| crystal | symmetry | case | functional | result |
|---|---|---|---|---|
| MoSiC2 | #160 | - | DFT-PBE | length of lattice vector a 3.113 Å; c 16.77 Å |
| Ge3Si3N8 | Pm | O substituting for N (site 3 of 8), 1 in 16 | SevenNet-0+D3(BJ) (machine-learned potential) | substitution energy -1.10 eV |